First-principles data

HISS predicts that Ga on Si's site near the interface of SiO2 on Si(001) (model 3) (1.6 Å into the amorphous SiO2 from interface 2, at a site bonded to 4 O) (remark: one site in one model; shallow levels aren't counted) has a most stable charge state over the full Si bandgap of -1 e. r2SCAN predicts that a regular Hf atom (as a self-trapping site) near the interface of La-doped HfO2/SiO2 on Si(001) (0.7 Å deep in amorphous HfO₂ from its first interface with SiO₂, interface 2, site bonded to 5 O) (remark: one site in one model; shallow levels aren't counted) has a most stable charge state over the full Si bandgap of 0.00 e.